We ran r2SCAN+rVV10 on HfCs₂Cl₄F₂ (space group C2/m) and found that its calculated E_gap is 4.76 eV.